{"formula": "Si_Ni at the (011) twin boundary of MnP-type NiSi", "case": "antisite areal density 1/0.66 nm⁻²", "xc": "DFT (r2SCAN)", "remark": "not checked against measurements", "min E_seg vs. substitutional solute in bulk NiSi (E_seg < 0: segregation favored) [eV]": -0.37}